Simulation summary

1. MnK2I3Cl3 [Fmm2]: HSE (remark: doubtful: the cell and its end members may not have kept one structure) excess enthalpy over a mechanical mixture of Fm-3m K2MnCl6 and Fm-3m K2MnI6 13.30 meV per atom